DFT results

BaCa2OsO6(O2) (space group P-1, #2) | r²SCAN | effective mass m_n* for electrons 2° away from the a axis: 0.64 mₑ | m_e*[010]: 0.91 mₑ | effective mass of electrons at an angle of 2° to the normal of the ab plane: 4.9 mₑ